Simulation summary

r²SCAN+rVV10//rev-vdW-DF2 gives the reaction SiH2I2* → SiH2I* + I* on Si-terminated C54-TiSi2(111) precovered with 3.9 (Cp) per nm² (1.82 nm² cell) (remark: the same calculation in rev-vdW-DF2 missed its lab check on clean surfaces' barriers; an adsorbed state may be short-lived; it may split as it lands; the layer has a lower arrangement that the search missed; the barrier may be far too high, as the top wasn't joined to the reactant; no saddle, as the path falls straight to the products) a peak energy of the proposed reaction pathway with respect to the adsorbed reactant of 0.84 eV.